First-principles data

At the r²SCAN+rVV10 level, bis(hexafluoroacetylacetonato)copper adsorbed on α-cristobalite SiO2(101) with 4.9 single silanols per nm² (coverage 0.61 per nm², intact) (remark: this method missed its lab check) shows an adsorption energy, defined as E(adsorbate/surface) − E(surface) − E(free adsorbate) of -1.29 eV.